{"compound": "tetragonal AlIn4N5", "space_group": "#119", "system": "O atom occupying a N lattice site (O_N) (site 3 of 3), 1 of 25 replaced", "method": "HSE", "remark": "doubtful: it includes the strain energy of another functional's geometry", "substitution energy [eV]": -2.28}
{"compound": "B4CO4", "space_group": "I-4", "system": "(110) surface, 4.0 Å film", "method": "r²SCAN+D4", "electron affinity χ [eV]": 3.60}
{"compound": "rhombohedral Al5CuNi2 (11-20)", "space_group": "#160", "system": "film thickness 5.6 Å", "method": "r²SCAN", "mean nearest-neighbour distance [Å]": 2.420, "film thickness (nucleus to nucleus) [Å]": 4.348, "shortest interatomic distance d_min [Å]": 2.298}
{"compound": "Rh2Ni3", "space_group": "Immm", "system": "(001) surface, 19.2 Å film", "method": "HSE", "computed electronic band gap [eV]": 0.00}
{"compound": "monoclinic Bi2Ba4S (100)", "space_group": "#12", "system": "film thickness 12.3 Å", "method": "PET-OMat-S+D3(BJ) (machine-learned potential)", "E_surf [J m-2]": 0.55}
{"compound": "tetragonal HfLa4As5 (100)", "space_group": "#79", "system": "film thickness 4.7 Å", "method": "HISS", "work function φ [eV]": 3.14}
{"compound": "monoclinic V2Al2O7 (001)", "space_group": "#15", "system": "film thickness 4.8 Å", "method": "r²SCAN+D3(BJ)-ATM", "E_surf [J m-2]": 1.61}
{"compound": "hexagonal CuY2As2", "space_group": "#194", "system": "La atom occupying an Y lattice site (La_Y), 1 of 12 replaced", "method": "GGA-PBEsol", "substitution energy [eV]": 0.17}